First-principles data

According to MACE-MPA-0 (machine-learned potential), monoclinic Sr2YSbO6 (space group C2/m) (remark: without LO-TO splitting) has a highest-frequency Γ mode without LO–TO splitting of 714 cm^-1.